Simulation summary

Task: estimate the PBEsol result for trigonal Mg2Cd2SSe3 (space group P3m1) ((11-20) plane strained biaxially by +2%).
Answer: calculated smallest direct gap 1.033 eV